According to r2SCAN+rVV10 with HSE06 band edges, interstitial H in Te2O3F2 in P-1 (in the growth that favours it most) has an E_form (EF at midgap) of 0.26 eV.